Computed values

Calculations on an O atom (bonded to 1 In, 1 Ga and 2 Zn; 3.67 Å from the defect) at an O vacancy (charge 0; the missing O was bonded to 2 In and 1 Ga; nearest metals Ga at 1.6 Å, In at 1.7 Å, In at 2.5 Å, In at 3.5 Å and In at 3.5 Å) in melt-quenched amorphous InGaZnO4 (quench rate 270 K/ps) with HSE06 on r²SCAN geometries (remark: such values missed their lab check; a learned potential made the glass) yield a C_Q (e²qQ/h) of ¹⁷O of -1.95 MHz.